First-principles data

(101̄0)-oriented GaN whose outermost Ga atoms each carry one NH₂ and whose outermost N atoms each carry one H, Ga atom (in CH5GaN; bonded to N and C, and to 2 N of the surface) of the adsorbed product of the step N-GaMe2* + NH3 → N-GaMe(NH2)* + CH4 (earlier: GaMe3 binds at N-H and loses Me as CH4), coverage 1.01 per nm²
functional: r²SCAN ΔSCF on r²SCAN+rVV10 geometries
remark: its lab check passed, but had no case like this; the product may have lower forms
core-level Ga 2p3/2 binding-energy shift (relative to the substrate's own line): 0.07 eV
initial-state part of the Ga 2p3/2 shift (relative to the substrate's own line): -0.31 eV
final-state (screening) part of the Ga 2p3/2 shift (relative to the substrate's own line): 0.38 eV